Simulation summary

crystal & space group & system & theory & result \\
\hline
theta-Al2O3 & C2/m & Ge substituting for O (site 2 of 3), 1 in 36 & HLE17 & total spin moment per cell 2.013 Bohr magnetons; maximum atom-resolved spin moment 0.720 Bohr magnetons \\
In3Au4Pd2 & No. 15 & - & DFT (r2SCAN) & lattice parameter along the a axis 12.83 Å; lattice parameter b 9.779 Å; unit cell dimension c 5.266 Å; density 13.60 g cm⁻³; average nearest-neighbour interatomic distance 2.786 Å; interaxial angle β in the conventional cell 96.33 degrees \\
PtSbSe & Pmn21 & (100) surface, 10.2 Å film & optB88-vdW & theoretical bandgap 0.00 eV \\
Al3RhCa2(10-10) slab & No. 194 & film 4.8 angstroms in thickness & DFT-PBEsol & specific surface energy 1.02 J/m² \\
RuY6I10 & No. 2 & point defect Y_i[0], 34-atom host supercell & DFT-PBEsol & theoretical widest DOS gap near the Fermi level EF 0.203 eV; theoretical HOMO-LUMO energy gap ΔEHL 0.000 eV \\
TlI3 & No. 62 & - & DFT (r2SCAN) & average volume per atom 41.8 Å³/atom \\
ZnPd6Mo & No. 123 & point defect Zn_Pd[0] (next to 4 Mo and 8 Pd), 32-atom host supercell & DFT-PBEsol & density of electronic states g(E) within roughly 0.4 eV on either side of the Fermi level 0.603 states/eV per atom \\
BaAlSnH & - & (11-20) film, about 11 Å thick (on the ordered crystal's own axes), with I for the outermost H & HISS & ionization potential (IP) 4.57 eV \\
Sc5Sb2As2S & No. 44 & - & DFT (r2SCAN) & density of electronic states g(E) within roughly 0.4 eV on either side of the Fermi level 0.256 states/eV per atom; mixing enthalpy with respect to Immm Sc5As4S and Immm Sc5Sb4S 36.57 meV atom⁻¹ \\
KAuTe2 & P4/mbm & (100) surface, 4.0 Å film & hybrid DFT (HSE06) & theoretical bandgap 1.71 eV \\
Hf5Te4 & No. 87 & - & DFT (r2SCAN) & lattice parameter along the a axis 10.71 Å; unit cell dimension c 3.795 Å \\
Zn3Hg2Se4Te & No. 160 & - & HSE03 & theoretical Eg (direct) 0.491 eV; reciprocal of the direction-averaged inverse hole effective mass 0.171 m_e \\